DFT results

formula & symmetry & system & functional & Seebeck coefficient at room temperature and a hole concentration of 10²⁰ cm⁻³ (scattering rate proportional to the DOS) [μV/K] \\
\hline
Hg2TeS & I-42d & temperature: 300, doping: 20 & scattering in proportion to the density of states in r2SCAN with spin-orbit coupling & 41 \\